First-principles data

r²SCAN run on TiIrZnAl (F-43m) (remark: without LO-TO splitting) finished: highest zone-center phonon = 297 cm-1
r²SCAN run on AgSr₂F₈ (Immm) finished: highest phonon frequency = 609 cm-1, highest longitudinal phonon frequency at gamma = 601 cm-1, mean phonon frequency = 234 cm-1, Debye temperature of the mean phonon frequency = 450 K, widest phonon gap = 75 cm-1, zero point energy = 43.6 meV/atom
HSE06 with spin–orbit coupling run on Ba2YGaS5 (P-1), holes finished: Seebeck coefficient at 900 K (doping 1e+18 per cm³) = 683 μV/K, Seebeck coefficient at 900 K (doping 1e+19 per cm³) = 485 μV/K, Seebeck coefficient at 900 K (doping 1e+20 per cm³) = 292 μV/K, Seebeck coefficient at 900 K (doping 1e+21 per cm³) = 125 μV/K
r²SCAN run on Bi₂AgS₃Cl (P2₁/m) finished: vibrational free energy (50 K) = 24 meV/atom, vibrational free energy (100 K) = 17 meV/atom, vibrational free energy (200 K) = -10 meV/atom, vibrational free energy (298 K) = -47 meV/atom, vibrational free energy (600 K) = -207 meV/atom, vibrational free energy (1000 K) = -477 meV/atom